DFT results

## Zr3SiC in No. 63, (010) facet
DFT-r2SCAN results
work function: 4.51 eV

## Zn17RhW18N36 in C2/m, (001) surface
DFT-r2SCAN results
remark: perhaps lowered by a distortion
E_surf: 1.76 J m-2

## Hf2TiN3 in No. 194
DFT-r2SCAN results
shear modulus of elasticity: 158 GPa
modulus of elasticity: 396 GPa

## RbIn11(PF6)12 in P-3m1
DFT-r2SCAN results
volume per atom: 15.0 Å^3/atom

## Sb2OSe2 in No. 129
HSE06+D3 results
calculated minimum direct band gap: 0.06 eV
calculated band gap in the presence of spin-orbit coupling: 0.12 eV
mass per unit volume: 6.62 g/cm3
energy relative to the most stable decomposition products: 89 meV per atom

## Ga4SiO8 in No. 12, (10-1) facet
DFT-r2SCAN results
E_surf: 1.15 J m-2

## Y2Ni12As7 in No. 174, (11-20) facet, spin polarization neglected
r2SCAN+rVV10 results
E_surf: 1.62 J m-2

## AgScW2O8 in P2/c
DFT-r2SCAN results
net magnetization: 0.00 μ_B/atom